First-principles data

At the rev-vdW-DF2 level, CH₃C(C)CH on O-precovered Ru(0001) (9.8 O/nm²) (simulation cell of 1.02 nm² in the surface plane) shows a shortest C–Ru bond length between adsorbate and surface of 1.98 Å, a longest C–C bond in the adsorbed species of 1.50 Å and a C–H bond distance in the adsorbate of 1.10 Å.

According to rev-vdW-DF2, HCHO adsorbed on CsCl-type RuSi(110) with Ru/Si termination has a shortest C–Ru bond length between adsorbate and surface of 2.20 Å, a shortest C–Si bond length between adsorbate and surface of 2.42 Å, a shortest O–Si bond length between adsorbate and surface of 1.69 Å, a C–H bond distance in the adsorbate of 1.10 Å and a C–O bond distance in the adsorbate of 1.44 Å.